First-principles data

| Formula | Symmetry | System | Method | Result |
|---|---|---|---|---|
| Cu2STe | I-42d | - | GGA-PBEsol | a-axis length 5.442 angstrom; c-axis lattice parameter 10.91 angstrom; D_calc 5.896 g/cm³; average nearest-neighbor distance 2.290 angstrom; average distance from Cu to its 2 nearest neighbors 2.210 angstrom |
| Ti4Cu2AlPt3 | #38 | - | PET-OMat-S (machine-learned potential) | average volume per atom 14.9 Å³ per atom |
| Hg2Zn3Se3Te2 | #160 | - | GGA-PBEsol | average volume per atom 27.1 Å³ per atom |
| SbBO3 | - | Zn substituting for Sb in a sheet, 1 in 6 | r²SCAN | net spin magnetic moment per cell 1 μ_B; maximum spin magnetic moment on a single atom 0.160 μ_B |
| Ga4AlN2P3 | #160 | Ge(Ga) (site 3 of 4), 1 in 12 | PET-OMat-S (machine-learned potential) | substitution energy E_sub 1.16 eV |
| Hf2NbCN2 | #107 | Ti(Hf) (next to 4 C and 2 N), 1 in 10 | r²SCAN | a-axis length 3.181 angstrom; c-axis lattice parameter 13.59 angstrom; mean distance between the dopant and its 6 nearest neighbours 2.234 angstrom; lattice volume change on a per-atom basis -1.161 % |
| InBiSe2(11-20) | #160 | 4.2 Å film | HSE06 | average nearest-neighbor distance 2.730 angstrom; z_max − z_min of the slab's atomic positions 2.375 angstrom; closest atom–atom distance 2.665 angstrom |
| CaMg2Pt | #62 | neutral V(Ca), 32-atom cell | HISS | N(E) within ~0.4 eV of E_F 0.403 states/eV per atom |